DFT results

crystal & symmetry & method & calculated energy difference ΔE (absorption onset minus band gap) [eV] & direct optical absorption onset E_onset at 10 μm⁻¹ [eV] & linear absorption coefficient (direct transitions, 589 nm) [per μm] & photovoltaic efficiency limit of a 0.5 μm film from direct optical transitions [%] \\
\hline
Rb2TcOCl5 & I4mm & r2SCAN+rVV10 shifted to the HSE06 gap & 0.30 & 3.53 & 0.00 & 5.8 \\
Ba2InAsSe5 & Cmc2_1 & r2SCAN+rVV10 shifted to the HSE06 gap & 0.53 & 2.54 & 0.28 & 13.6 \\
PbIn2F4 & I4/mmm & r2SCAN+rVV10 shifted to the HSE06 gap & 1.38 & 2.71 & 0.00 & 4.1 \\
Zn3I2Cl4 & P-4m2 & r2SCAN shifted to the HSE06 gap+SOC & 0.81 & 5.07 & 0.00 & 3.0 \\